Calculated properties

| crystal | symmetry | theory | absorption of a small sphere in water (400 to 700 nm) [μm²/μm³] | absorption of a small sphere in water (700 to 1350 nm) [μm²/μm³] |
|---|---|---|---|---|
| La3Mg2Pt3 | P63/mcm | r²SCAN | 22 | 5.4 |
| PrRhIn | P-62m | r²SCAN | 15 | 6.5 |
| PdPt2Au9 | No. 123 | r²SCAN | 19 | 5.3 |
| SrAu2ZnGa2 | No. 164 | r²SCAN | 14 | 3.2 |